Task: estimate the r²SCAN on r²SCAN+rVV10 geometries result for an m-HfO2 (111) slab in vacuum (P21/c, 5 cation layers) (with 1 × (3 O → 2 N) substitution on each surface per 49 Å² cell) (remark: not checked against measurements).
Answer: surface energy σ (mean of both faces, relative to the crystal and free NH3 and H2O at 0 K) 3.28 J m-2, E − E_ref (ref.: bulk monoclinic P21/c with isolated NH3 and H2O at 0 K) 995.7 meV per cation, energy of the substituted film plus released H2O minus that of the bare film plus consumed NH3, per 3 O replaced by 2 N 5.447 eV and absolute vacuum-level difference between the two surfaces 0.00 eV